Calculated properties

freestanding (010)-oriented antipolar Pbca Hf₀.₅Zr₀.₅O₂ thin film with a thickness of 6 cation layers, indices based on a 10.0 × 5.2 × 5.1 Å unit cell, alternating Hf/Zr layers, 2 NH substituted for O per 51 Å² on each side
functional: r2SCAN+rVV10
remark: not checked against measurements; sensitive to the arrangement of H
⟨M–N⟩ bond length of 4-coordinated N at the lower-vacuum-level termination: 2.18 Å
mean net Bader charge of N with 4 nearest-neighbor cations at the face with the lower E_vac: -1.72 e
average bond length of NH₂ bonded to 2 cations on the surface with the lower vacuum level: 2.26 Å
⟨q_Bader⟩ for NH₂ coordinated by 2 cations on the lower-E_vac surface: -0.61 e
⟨M–O⟩ bond length of 2-coordinated O at the lower-vacuum-level termination: 1.98 Å
mean net Bader charge of O with 2 nearest-neighbor cations at the face with the lower E_vac: -1.24 e